Task: estimate the hybrid DFT (HSE06) result for the In-In pair (In_Si–In_Si) in silicon (charge -1, spin 1/2, about D3d symmetry, nucleus: Si with 4 Si at 2.34 to 2.36 Å, 5.83 Å from the atom with the most spin, mean of 6 alike) (remark: the isotropic part lacks core polarization).
Answer: A_iso(²⁹Si) -12.7 MHz and ²⁹Si anisotropic HFCC A_aniso (A∥ = A_iso + 2A_aniso) -1.76 MHz

Task: estimate the PBEsol on HSE06 geometries result for substitutional O on the N site (O_N) in beta-silicon nitride (P63/m) (charge -2, spin 1/2, on the N site with 3 Si at a mean 1.74 Å, about C1 symmetry, nucleus: Si with 4 N at 1.73 to 1.74 Å, 3.1 Å from the atom with the most spin) (remark: this charge is never the stable one; the isotropic part lacks core polarization).
Answer: A_iso(²⁹Si) -65.8 MHz and ²⁹Si anisotropic HFCC A_aniso (A∥ = A_iso + 2A_aniso) -2.91 MHz

Q: What does hybrid DFT (HSE06) give for Sn on Si's site in alpha-quartz SiO2 (P3221) (charge -1, spin 1/2, about C1 symmetry, nucleus: Si with 4 O at 1.57 to 1.63 Å, 3.37 Å from the atom with the most spin) (remark: a lower, rearranged state exists; the isotropic part lacks core polarization)?
A: The A_iso(²⁹Si) is -15.6 MHz and the ²⁹Si anisotropic HFCC A_aniso (A∥ = A_iso + 2A_aniso) is -0.84 MHz.

Task: estimate the PBEsol on HSE06 geometries result for the O-B pair (O_i–B_C) in 4H-silicon carbide (4H polytype, charge +2, spin 1/2, on the quasi-cubic site of C, about Cs symmetry, nucleus: Si with 3 C at 1.84 to 1.86 Å and 1 B at 1.96 Å, 1.96 Å from the atom with the most spin, mean of 2 alike) (remark: the isotropic part lacks core polarization).
Answer: A_iso(²⁹Si) -21.3 MHz and ²⁹Si anisotropic HFCC A_aniso (A∥ = A_iso + 2A_aniso) -16.2 MHz

Task: estimate the r2SCAN on HSE06 geometries result for a vacancy of N next to interstitial H in Si2N2O (Cmc21) (charge +1, spin 1/2, about C1 symmetry, nucleus: Si with 1 O at 1.66 Å and 3 N at 1.71 to 1.72 Å, 3.1 Å from the atom with the most spin) (remark: this charge is never the stable one; the isotropic part lacks core polarization).
Answer: A_iso(²⁹Si) -16.6 MHz and ²⁹Si anisotropic HFCC A_aniso (A∥ = A_iso + 2A_aniso) -1.47 MHz